Calculated properties

compound  space group  case  theory  result
GdZnTl  P63/mmc  (10-10) surface, ending in ZnTl over 2 Gd  r2SCAN  outward relaxation of surface Zn atoms relative to the slab center 0.07 Å; outward relaxation of surface Tl atoms relative to the slab center 0.20 Å
SnBi3  R-3m  (11-20) surface, ending in half a plane of SnBi over 2 Bi  r²SCAN+rVV10  outward relaxation of surface Sn atoms relative to the slab center -0.87 Å; outward relaxation of surface Bi atoms relative to the slab center -0.09 Å
C7H7KO6S  P-1  (010) surface, ending in H over O  r²SCAN+rVV10  outward relaxation of surface H atoms relative to the slab center -0.24 Å
FeSc2Si2  C2/m  (010) slab, terminated by FeSc2Si2 over FeSc2Si2  r2SCAN  outward relaxation of surface Fe atoms relative to the slab center 0.00 Å
wolframite InTaO4  P2/c  (001) surface, ending in O over O and InTa  r2SCAN  outward relaxation of surface O atoms relative to the slab center -0.11 Å
BiAsSe  C2/m  (110) slab, terminated by Se over BiAs  r²SCAN+rVV10  outward relaxation of surface Se atoms relative to the slab center 0.17 Å
SnMoO4  I41md  (110) surface, ending in half a plane of O over half a plane of O and SnMo  r2SCAN  outward relaxation of surface O atoms relative to the slab center -0.14 Å
GaCoY  Pnma  (001) slab, terminated by Y over Ga  r2SCAN  outward relaxation of surface Y atoms relative to the slab center -0.28 Å
CaGeP2O8  C2/m  (11-2) slab, terminated by O over O  r2SCAN  outward relaxation of surface O atoms relative to the slab center -0.18 Å
LaZn2Al  Cmcm  (001) surface, ending in Zn over LaAl  r2SCAN  outward relaxation of surface Zn atoms relative to the slab center -0.18 Å
Ni2ZrSb  P63/mmc  (10-10) surface, ending in half a plane of Sb over Ni2Zr  r2SCAN  outward relaxation of surface Sb atoms relative to the slab center -0.04 Å
C6H12CaMnO12  C2/c  (10-1) slab, terminated by H (out of 3 H) over 2 H (out of 3 H) and C  r²SCAN+U+rVV10  outward relaxation of surface H atoms relative to the slab center -0.11 Å